Simulation summary

## Ti2W2CN (I-4m2, no. 119), (100) surface plane, 4.2 Å slab
PBEsol+DMFT results
computed band gap: 0.00 eV

## NiCl2 (P63mc, no. 186), 2D sheet, 3-layer-thick film
LDA results
CBM depth below vacuum: 5.61 eV